We ran DFT-r2SCAN on AgCd2AlSe4 in #121 and found that its net spin moment is 0.00 μB per atom. We ran rev-vdW-DF2 on Zn3SbBr3 in #6 and found that its atomic volume is 30.5 A^3/atom.